{"formula": "BiSn₂SbSe₂S₃", "sg": "Cm", "xc": "PET-OMAD-S+D3(BJ) (machine-learned potential)", "formation energy from the elements [eV/atom]": -0.42}
{"formula": "ZnYMgCa", "sg": "P4mm", "xc": "r²SCAN+SOC", "remark": "doubtful: it includes the strain energy of another functional's geometry", "formation energy from the elements [eV/atom]": -0.21}
{"formula": "Ti3MnPd4", "sg": "P4/mmm", "xc": "WC", "remark": "doubtful: it includes the strain energy of another functional's geometry", "formation energy from the elements [eV/atom]": -0.55}
{"formula": "ZrNbTe4", "sg": "C2/m", "case": "sheet, 1 layer", "xc": "rVV10", "formation energy from the elements [eV/atom]": -0.45}
{"formula": "Mn₃RhTe₈", "sg": "R3̄m", "xc": "DFT (PBEsol)", "remark": "doubtful: it includes the strain energy of another functional's geometry", "formation energy from the elements [eV/atom]": -0.19}
{"formula": "Ga₄Nb₂Ti", "sg": "I4/mmm", "xc": "DFT (r2SCAN)", "formation energy from the elements [eV/atom]": -0.36}
{"formula": "Zn₃HgS₄", "sg": "P3m1", "xc": "DFT (LDA)", "remark": "doubtful: it includes the strain energy of another functional's geometry", "formation energy from the elements [eV/atom]": -0.73}
{"formula": "Al₂Hg₂AuAg₃Sc₈", "sg": "Cm", "xc": "DFT (r2SCAN)", "formation energy from the elements [eV/atom]": -0.48}